Task: estimate the HSE06 on r2SCAN geometries result for an O atom (bonded to 3 In; 3.08 Å from the defect) at an O vacancy (charge 0; the missing O was bonded to 3 In; nearest metals In at 1.8 Å, In at 1.9 Å, In at 2.3 Å, Ga at 3.2 Å and Zn at 3.6 Å) in low-density non-crystalline InGaZnO$_{4}$ (mass density 4.75 g/cm³) (remark: such values missed their lab check; a learned potential made the glass).
Answer: C_Q (e²qQ/h) of ¹⁷O 6.21 MHz